MoN4Ti4 (No. 87); DFT (PBEsol); min. optical phonon freq. at Γ (imag. as negative) 185.3 cm^-1
Nb2W3Mo4 (P-3m1); PET-OMat-S (machine-learned potential); min. optical phonon freq. at Γ (imag. as negative) 113.5 cm^-1